Formula & Symmetry & System & Functional & Remark & Result \\
\hline
HfO$_{2}$-on-SiO$_{2}$ dielectric stack on the (001) surface of silicon & - & added P atom (bonded to 1 O at 1.63 Å and 2 Si at 2.31 Å; 0.4 Å into the Si from the Si/SiO2 interface at the channel's lower face) at a Si dangling bond (backed by two Si and one O) with P in place of the Si (charge 0; 0.4 Å into the Si from the Si/SiO2 interface at the channel's lower face) in a stack & PBEsol ΔSCF on HSE06 geometries & atoms' shifts narrowly missed their lab check; one small model of the interface & P 2p3/2 BE (vs. Si VBM, calibrated to one measured peak) 129.94 eV \\
GaSb-I & - & Ni at the Ga position, μ$_{tot}$(q = -1) = 2 μB, μ$_{tot}$(q = -2) = 1 μB & HISS & - & mass-weighted atomic displacement between the relaxed -1 and -2 charge states 2.74 amu^½ Å; largest shift in atomic position between the relaxed -1 and -2 charge states 0.13 Å \\
pristine (001) facet of monoclinic-phase ZrO$_{2}$ & - & ordered monolayer of the thiol C8H18S (R-SH → RS* + H*, R = octyl, H* on a surface anion), packing density 3.73 molecules/nm², 1 per supercell & BEEF-vdW on rev-vdW-DF2 geometries & this kind of calculation missed its lab check; such changes were mostly too negative; the surface may rebuild to a lower form & surface-dipole contribution to the work function change on coating (vacuum-level step, no band bending) -0.98 eV \\
NiSi$_{2}$ & Fm$\bar{3}$m & - & DFT (r2SCAN) & - & average Bader charge of Ni -0.97 e; average Bader charge of Si 0.49 e \\
a-Ga-Zn-O (cation ratio Ga:Zn = 1:2) & - & O vacancy holding two H (charge 0) & DFT (r2SCAN) & not checked against measurements; a learned potential made the glass; with the core hole its sign may differ; some sites include a lasting rearrangement of the glass & initial-state O 1s core-level shift (CLS) in binding energy versus the same atoms in the pristine host, averaged first over O within a 4 Å radius of the defect and then over 7 defect sites 0.01 eV; initial-state ΔE$_{B}$(O 1s) (mean for the defect's O neighbors within 4 Å, referenced to the same atoms in the defect-free cell, lowest of 7 sites) -0.17 eV; initial-state O 1s core-electron binding energy shift (ΔCEBE) from the same atoms in the defect-free host, averaged over O within 4 Å of the defect, maximum of 7 sites sampled 0.13 eV; scatter (1σ) of the initial-state O 1s binding-energy shift among 7 sites, each averaged over the O within 4 Å of the defect, relative to the same atoms without it 0.11 eV \\
α-cristobalite SiO$_{2}$(101) slab bearing 4.9 single silanols (≡Si-OH) per square nanometer of surface & - & band of the Si-O stretch of OH bonded to Si (mixed with the motion of the slab's own bonds; bend of OH bonded to Si; 5 modes per cell) at the reacting site before the step O-Ru(C5H5)* + HCOOH → O-Ru(O2CH)* + CpH (earlier: RuCp2 binds at O-H and loses Cp as CpH), simulation cell of 1.6 nm² & rev-vdW-DF2 & - & ⟨d⟩ of the stretching bonds 1.644 Å \\
4H-SiC & P63mc & B on C's site next to Mg on Si's site, on the quasi-cubic site of C and the quasi-cubic site of Si, net spin 1 μB at charge -2 and 0 μB at charge -3 & HISS & the pair isn't bound at some charges; such values missed their lab check & lattice relaxation energy in charge state -2, starting from the relaxed structure of charge state -3 0.41 eV; Huang-Rhys parameter for charge state -2, from the relaxed geometry of charge state -3 5.3; 1D effective phonon energy ħΩ, charge -2, -2/-3 CCD 70 meV; lattice relaxation energy in charge state -3, starting from the relaxed structure of charge state -2 0.40 eV; Huang-Rhys parameter for charge state -3, from the relaxed geometry of charge state -2 5.1; 1D effective phonon energy ħΩ, charge -3, -2/-3 CCD 70 meV \\
beta-Ga$_{2}$O$_{3}$ & - & Cd at the Ga position, most favourable atomic arrangement for each defect charge & hybrid DFT (HSE06) & not checked against measurements & defect relaxation volume for q = 0 9.9 Å3 \\
F at the Σ17 [001] (530) STGB in W (bcc) & - & substitutional at W site, 3.42 solute atoms/nm² & DFT (r2SCAN) & the solute changed the boundary's structure & nearest-neighbor F-W distance (shortest) 2.17 Å; q$_{Bader}$(F solute) -0.83 e; change in grain boundary normal expansion with respect to the clean boundary -0.26 Å \\
Si$_{3}$H$_{8}$* → SiH$_{3}$SiHSiH$_{3}$* + H* step on RhSi(011) with Si termination, MnP prototype, axes b < a < c, and 8.8 Cl per nm² preadsorbed & - & A = 1.58 nm² & RPBE//rev-vdW-DF2 & the barrier may be far too high, as the path may not begin at the reactant's lowest pose; the layer rearranges into a higher form than its reference, and a lower one may exist; the barrier may be too low, as DFT didn't follow the whole path; the clean surface was searched harder than the layer & TS energy shift, covered minus clean surface, gas-referenced 1.41 eV \\
N,F-codoped polar orthorhombic ZrO$_{2}$ (Pca2_1) with N on 1.56% and F on 1.56% of the anion sites & - & unstressed, Zr$_{32}$O$_{62}$NF simulation cell, uniform polarization switching through a tetragonal intermediate structure & DFT (LDA) & the same calculation in r2SCAN+rVV10 missed its lab check; real films switch at far lower fields & homogeneous-switching coercive field from the path's steepest slope, forward 11.0 MV/cm; intrinsic switching field from the maximum slope of the energy path, backward 10.4 MV/cm \\
surface formed when 6.3 O atoms per nm² are added to clean Ge(100) with p(2×2) dimer buckling & - & recoil ejection of GeO from the surface, kick along the outward normal to the group GeO as a whole with ligands that it shared with its neighbours, which has 1 Ge-O and 1 O-Ge bonds to the surface and whose Ge is outermost, 1.28 nm² cell at 0 K, one trajectory after a recoil of 7.037 eV & r2SCAN molecular dynamics & - & restoring force on GeO at 14.9 fs 5.22 eV/Å; restoring force on GeO at 32.14 fs 3.98 eV/Å; restoring force on GeO at 56.14 fs 1.28 eV/Å; restoring force on GeO at 86.14 fs 0.72 eV/Å; restoring force on GeO at 125.14 fs 0.42 eV/Å; restoring force on GeO at 170.14 fs 0.17 eV/Å \\
the reaction CH3N(CH2)CH3* → CH3N(CH2)CH2* + H* on Al/Cu-terminated θ-CuAl2(101) & - & - & harmonic transition-state theory on RPBE//rev-vdW-DF2 & - & log10 of the forward rate constant in s⁻¹ at 200 °C 5.2; log10 of the forward rate constant in s⁻¹ at 300 °C 6.8; log10 of the forward rate constant in s⁻¹ at 400 °C 7.9; log10 of the reverse rate coefficient in s⁻¹ per surface site at 300 °C, for unit coverages of the reacting species 10.5 \\
a-Ga-Zn-O (cation ratio Ga:Zn = 2:1) & - & O atom (bonded to 1 Ga and 2 Zn at 1.81 to 2.01 Å), defect-free quenched configuration #4 & LAK on r2SCAN geometries & such values missed their lab check; a learned potential made the glass & ¹⁷O quadrupole coupling constant (C_Q) 5.14 MHz \\
cyclo[CH$_{2}$CH$_{2}$CH$_{2}$CH$_{2}$CH$_{2}$](ads) → cyclo[CH$_{2}$CH$_{2}$CH$_{2}$CH$_{2}$CH](ads) + H(ads) over Si-terminated Mo$_{5}$Si$_{3}$ (110) & - & - & r2SCAN+rVV10//rev-vdW-DF2 & not checked against measurements & ΔE$_{rxn}$ (species adsorbed separately) -0.29 eV \\
wurtzite GaN & - & vacancy–Mn complex (V$_{\mathrm{N}}$–Mn$_{\mathrm{Ga}}$), charge -1, spin 2, about C1 symmetry, nucleus: N with 4 Ga at 1.92 to 1.97 Å, 3.59 Å from the atom with the most spin, mean of 2 alike & r2SCAN on HSE06 geometries & may be spin-contaminated & C$_{Q}$(¹⁴N) -0.21 MHz; N↑ − N↓ in the atom's Voronoi cell -0.035 electrons \\
gaseous V(OH)(OEt)3⁺ & - & singlet, cation of: triethoxo(hydroxo)vanadium & ωB97X-D3(BJ) & - & net atomic charge of vanadium in the Hirshfeld scheme 0.71 e; Hirshfeld charge on the hydroxyl group -0.03 e; Hirshfeld partial charge on each ethoxide ligand 0.11 e \\
CH$_{3}$OH* on Ru(10$\bar{1}$5) at an acac precoverage of 1.8 nm⁻² & - & 1.69 nm² cell, acac: acetylacetonate & optB88-vdW//rev-vdW-DF2 & the same calculation in rev-vdW-DF2 missed its lab check on clean surfaces & surface binding energy of the adsorbate, E$_{b}$ (negative if bound) -1.43 eV \\
zinc-blende AlP & F-43m & interstitial Zn, charge +2, no free-carrier scattering, 1e20 defects/cm³ & r2SCAN + T-matrix and Boltzmann transport & this method missed its lab check on dopants that give free carriers; the defect's scattering is probably a little low & phonon thermal conductivity degradation (T = 300 K) 59 %; thermal resistivity increment ΔW (300 K) 13 m K/kW \\
anatase TiO$_{2}$ & - & Co at the Ti position, charge 0, spin 1/2, about C2v symmetry, nucleus: Ti with 6 O at 1.92 to 2.00 Å, 3.03 Å from the atom with the most spin, mean of 2 alike & DD-PBE0 on HSE06 geometries & not checked against measurements; a lower, rearranged state exists & quadrupole coupling constant eQV_zz/h for titanium-47 -10.7 MHz \\
Al atom migration along the coincidence-matched Ir(111)/TiN(111) heterointerface with Ti-terminated TiN & - & 16:13 coincidence cell, rotation angle 13.9°, TiN strained by 0.8% and 0.8% & DFT (r2SCAN) & this method missed its lab check; an idealized interface; metastable, as the host can rebuild around the defect & Q = E$_{f}$ + E$_{m}$ along [$\bar{1}$01] (E$_{f}$ = 0 if no defect must form) 3.80 eV; Q = E$_{f}$ + E$_{m}$ along [1$\bar{2}$1] (E$_{f}$ = 0 if no defect must form) 3.80 eV; activation energy in the easiest direction minus the bulk value -0.31 eV; Q$_{gb}$ − Q$_{v}$ + E$_{seg}$ (minimum over directions, E$_{seg}$ < 0 for segregation) -0.35 eV \\
hexagonal wurtzite AlN(0001) slab between the O-terminated (101) surfaces of two RuO$_{2}$ electrodes shorted together & - & 8 cation planes thick, rutile RuO2 strained to fit the film, single domain, polarized from bottom to top, with one N vacancy in the outermost layer at the top interface, one per 50 Å², neutral cell & r2SCAN+rVV10 & not checked against measurements; an electrode reconstructed & minimum vacancy–oxygen separation after structural relaxation 2.61 Å; minimum vacancy–nitrogen separation after structural relaxation 2.87 Å; minimum vacancy–aluminum separation after structural relaxation 1.76 Å \\
short-circuited WN(0001)/ZrO$_{2}$(001)/WN(0001) capacitor with a polar Pca2_1 film and W-terminated electrodes & - & t$_{FE}$ = 8 cation layers, WN (NiAs type) strained to the FE, abrupt interfaces, single domain, P referenced to Fm-3m fluorite & RPBE on r2SCAN+rVV10 geometries & not checked against measurements; the electrode is strained by up to 6.8% & normal component of the electric field within the film (negative if directed against the polarisation) 1.2 MV/cm \\
a 3-atom Fe cluster on Co(0001) & - & lowest form found, unreacted with the surface & RPBE & the same calculation in r2SCAN+rVV10 missed its lab check & island binding energy per atom with respect to well-separated adatoms (> 0 if bound) 0.19 eV; single-atom removal energy, referenced to an isolated adatom on the surface 0.42 eV; E$_{f}$/atom, referenced to the bulk metal 0.65 eV; energy released per atom on forming the adsorbed cluster from free gas-phase atoms (positive if exothermic) 3.62 eV \\